First-principles data

LDA predicts that orthorhombic IrTi3 (#71) (remark: doubtful: it includes the strain energy of another functional's geometry) has an energy relative to the Pm-3n structure of 17.12 meV/atom.

LDA predicts that hcp cobalt (remark: doubtful: it includes the strain energy of another functional's geometry) has an energy relative to the Pm-3n structure of -117.6 meV/atom.